Computed values

Task: estimate the PBE+D3(BJ) result for Bi8TeSe5 in P2/m, monoclinic.
Answer: avg. distance from Te to its 3 NNs 3.180 Å and avg. distance from Se to its 3 NNs 2.946 Å